Computed values

Within r²SCAN, the (010) surface of Na5SbO5 (space group C2/c) is found to have an ionization potential of 4.22 eV.
Within r2SCAN+rVV10, BeZnHgTe3(010) (space group Pmn21, No. 31) is found to have an ionization potential of 5.08 eV.
AlGeTe(0001) (space group P-3m1, No. 164) was studied in r2SCAN+rVV10, where its ionization potential equals 4.93 eV.
Within r²SCAN, the (111) surface of Ag4SiO4 (space group P42/n) is found to have an ionization potential of 6.10 eV.
Within r²SCAN, MgCs2Ge(100) (space group Cmcm, No. 63) is found to have an ionization potential of 1.63 eV.
CdS2(001) (space group P-421m, No. 113) was studied in r2SCAN+rVV10, where its ionization potential equals 6.19 eV.
Within r²SCAN, VNb2Li3O6(001) (space group Cmcm, No. 63) is found to have an ionization potential of 1.46 eV.
Sc2CI2(0001) (space group P-3m1, No. 164) was studied in r2SCAN+D4, where its ionization potential equals 4.86 eV.
InSeF(100) (space group C2/m, No. 12) was studied in r2SCAN+rVV10, where its ionization potential equals 6.24 eV.
Within r2SCAN+rVV10, SnHfN2(11-20) (space group R3m, No. 160) is found to have an ionization potential of 4.45 eV.
Within r²SCAN, the (110) surface of Cu2MgZrO4 (space group Pbcm) is found to have an ionization potential of 4.58 eV.
Sn2Sr2BaO7(001) (space group P42/mnm, No. 136) was studied in r²SCAN, where its ionization potential equals 4.62 eV.
Within r²SCAN, ordered Mg0.5Zn0.5O(001) (space group I41/amd, No. 141) is found to have an ionization potential of 4.59 eV.
Rh2Ni9O12(11-2) (space group C2/m, No. 12) was studied in r2SCAN+U, where its ionization potential equals 5.13 eV.
Pa3AgO8(0001) (space group P-3m1, No. 164) was studied in r2SCAN+rVV10, where its ionization potential equals 6.12 eV.
The (110) surface of FeAlCrO4 (space group Imma) was studied in r²SCAN, where its ionization potential equals 3.61 eV.
Within r2SCAN+rVV10, the (100) surface of AcSBr (space group P21/c) is found to have an ionization potential of 6.28 eV.
Within r2SCAN+U+rVV10, Cu2O(100) (space group P21/m, No. 11) is found to have an ionization potential of 4.87 eV. In experiments on Cu2O (Pn-3m), the ionisation energy is 5.15 eV (photoemission threshold).
The (001) surface of Cd21PtSe22 (space group P-1) was studied in r²SCAN, where its ionization potential equals 5.36 eV.
The (001) surface of AgRu(SO4)2 (space group C2/m) was studied in r²SCAN, where its ionization potential equals 5.01 eV.
The (310) surface of AlSi2C2N (space group Cmc21) was studied in r²SCAN, where its ionization potential equals 5.46 eV.
Within r2SCAN+rVV10, ZnYKTe3(010) (space group Cmcm, No. 63) is found to have an ionization potential of 3.53 eV.
Within r²SCAN, Ta2SrO6(01-15) (space group R32, No. 155) is found to have an ionization potential of 7.00 eV.
HfSr2SiO6(311) (space group Fm-3m, No. 225) was studied in r²SCAN, where its ionization potential equals 5.44 eV.
Within r2SCAN+rVV10, the (100) surface of Ag3VTe4 (space group P-43m) is found to have an ionization potential of 4.32 eV.
Within r²SCAN, Ta4SnO11(11-20) (space group P6322, No. 182) is found to have an ionization potential of 7.10 eV.
The (001) surface of Sr4As2O (space group I4/mmm) was studied in r²SCAN, where its ionization potential equals 3.19 eV.
WO2(10-1) (space group P21, No. 4) was studied in r2SCAN+U, where its ionization potential equals 4.64 eV.
GaTlNaRbF6(110) (space group F-43m, No. 216) was studied in r²SCAN, where its ionization potential equals 7.08 eV.
Within r2SCAN+rVV10, PdK2Te2(011) (space group Immm, No. 71) is found to have an ionization potential of 3.77 eV.
BeZn3S4(102) (space group I-42m, No. 121) was studied in r²SCAN, where its ionization potential equals 6.44 eV.
Ta2TlS4(001) (space group P21/m, No. 11) was studied in r²SCAN, where its ionization potential equals 3.14 eV.